According to PBEsol, WN2 in P-6m2 (+2.4% biaxial strain in the (10-10) plane) (remark: doubtful) has a static dielectric constant ε_0 of 14.5. According to r²SCAN, Li1 Ni1 Sc1 Si1 in F-43m (remark: doubtful) has a static dielectric constant ε_0 of 26.6. According to r²SCAN, BeCa3O4 in I-42m has a static dielectric constant ε_0 of 13.6. According to r²SCAN, Bi1 In2 O6 Sb1 in R3 has a static dielectric constant ε_0 of 13.3. According to PBEsol, Cu1 Ga2 Li1 Se4 in I-4 (-0.75% uniaxial strain along [110]) (remark: doubtful) has a static dielectric constant ε_0 of 10.9. At the PBEsol level, CaLaAgS3 in P21/m (remark: doubtful) shows a static dielectric constant ε_0 of 15.8. According to PBEsol, Bi2 Lu1 Na1 O6 in R3 (remark: doubtful) has a static dielectric constant ε_0 of 22.0. At the PBEsol level, cubic K2LiAlH6 (-0.8% biaxial strain in the (001) plane) shows a static dielectric constant ε_0 of 8.8. At the PBEsol level, Zn3CdAl2P2N8 in P1 shows a static dielectric constant ε_0 of 10.1. According to r2SCAN+D4, RbCuS in Cmcm has a static dielectric constant ε_0 of 5.5. According to r²SCAN, O4 Zn2 Zr1 in Imma has a static dielectric constant ε_0 of 18.2. At the PBEsol level, O6 Pt1 Sr1 Te1 in P312 (-1.5% biaxial strain in the (0001) plane) shows a static dielectric constant ε_0 of 9.1. According to r²SCAN, As1 Be1 Cs2 P1 Rb2 in R3m (+0.75% biaxial strain in the (0001) plane) has a static dielectric constant ε_0 of 8.6. According to PBEsol, CsAuF6 in R-3 (-3% biaxial strain in the (10-10) plane) has a static dielectric constant ε_0 of 4.9. According to r²SCAN, Ca1 O4 Pb1 Rb2 in P2/m has a static dielectric constant ε_0 of 13.1. According to PBEsol, Cd1 Mg1 O4 Zn2 in I-42m (remark: doubtful) has a static dielectric constant ε_0 of 9.5. According to r²SCAN, Be1 Se2 Zn1 in I-42d (+3% shear strain between [110] and [001]) has a static dielectric constant ε_0 of 8.7. At the PBEsol level, F3 Na3 O3 W1 in R3 (+1.2% uniaxial strain along [0001]) shows a static dielectric constant ε_0 of 6.5. According to SG4, Cs2K2OAt2 in I4/mmm (remark: doubtful) has a static dielectric constant ε_0 of 7.5. At the PBEsol level, La1 Lu1 O6 Y2 in P3m1 (-0.5% biaxial strain in the (0001) plane) shows a static dielectric constant ε_0 of 21.5. At the r²SCAN level, Au2AlAsS4 in P1 (remark: doubtful: it relaxed to a cell whose proportions differ from the given one's by over 8%) shows a static dielectric constant ε_0 of 8.5. According to r2SCAN+D3(BJ)-ATM, Sr3CaSn2O8 in Pm has a static dielectric constant ε_0 of 11.6. According to PBEsol, SrO2 (strontium peroxide) in Cmcm (+2% biaxial strain in the (001) plane) has a static dielectric constant ε_0 of 7.3. According to r²SCAN, Mg1 S2 Se4 Zn5 in Cm (-1% uniaxial strain along [001]) has a static dielectric constant ε_0 of 8.6.